First-principles data

* Mo2SeTe3 (Cm): rVV10 hole mass (harmonic mean over directions) 1.411 m_e, shear modulus (Hill average) 26.68 GPa, Young's modulus (Hill average) 65.82 GPa, Poisson's ratio (Hill average) 0.233